Calculated properties

Crystal	Space group	Method	Result
Y5CTe5	C2/m	r2SCAN+rVV10	intraband plasma frequency 2.38 eV; root-mean-square Fermi velocity 4.87 ×10⁵ m/s; ρ0 × λ 43.3 ×10⁻¹⁶ Ω m²; minimum plasma energy ħω_p 2.04 eV; ħω_p (max) 2.84 eV; resistivity × MFP along the best axis 33.6 ×10⁻¹⁶ Ω m²
Cs2TiPo3O12	R-3m	DFT-HSE06	computed bandgap 1.46 eV
Cu3Co3Te2O16	P1	r2SCAN+U	valence-band effective DOS at 300 K 3.1e+20 cm⁻³; energy separation to the next valence band of the same spin 0.06 eV; energy separation between the spin-up and spin-down valence-band maxima 0.02 eV
CsK2PdO2	Pnnm	r2SCAN+rVV10	net spin moment 0.00 μB/atom
Ca3Ni4As4	Immm	DFT-r2SCAN	bulk elastic modulus 91 GPa
MnGa4	Im-3m	DFT-r2SCAN	absorptive part of the interband relative permittivity at 3 eV 28; absorptive part of the interband relative permittivity at 5 eV 9.4
Cr(PO4)F	P-1	r2SCAN+U shifted to the HSE06 gap	refractive index n for 589 nm light polarised at 13° to the c axis 2.13; refractive index n for 589 nm light polarised nearly perpendicular to (010) 2.93; n (λ = 589 nm, E at 7° to a) 3.36
Cs2LiAmBr6	Fm-3m	r2SCAN+rVV10	V/N 33.9 Å³ per atom